Task: estimate the rev-vdW-DF2 result for trigonal GeBi₄Te₇ [P-3m1].
Answer: lattice constant a 4.389 Å, lattice constant c 23.98 Å, density 7.476 g/cm³, mean distance to the nearest neighbour 3.083 Å, shortest distance from Ge to its first shell of neighbours 3.024 Å and longest distance from Ge to its first shell of neighbours 3.024 Å
In the lab, it shows a = 4.348 Å (trigonal) and a density of 7.638 g/cm³ (trigonal, calculated from lattice parameters).

Task: estimate the GGA-PBE result for tetragonal Sr₃CuFe₂O₆ [P4/mmm].
Answer: lattice constant a 3.944 Å, lattice constant c 10.63 Å, density 5.367 g/cm³, mean distance to the nearest neighbour 2.131 Å, shortest distance from Cu to its first shell of neighbours 1.972 Å and longest distance from Cu to its first shell of neighbours 1.972 Å

Task: estimate the GGA-PBE result for trigonal Hf₅NbCN₅ [P3m1] (at 4 GPa).
Answer: lattice constant a 3.201 Å, lattice constant c 15.61 Å, density 12.80 g/cm³, mean distance to the nearest neighbour 2.250 Å, shortest distance from Nb to its first shell of neighbours 2.246 Å and longest distance from Nb to its first shell of neighbours 2.250 Å

Task: estimate the r²SCAN result for orthorhombic In₂Al₂AsSb₃ [Imm2].
Answer: lattice constant a 5.695 Å, lattice constant b 5.795 Å, lattice constant c 12.13 Å, density 6.003 g/cm³, mean distance to the nearest neighbour 2.751 Å and shortest distance from Sb to its first shell of neighbours 2.768 Å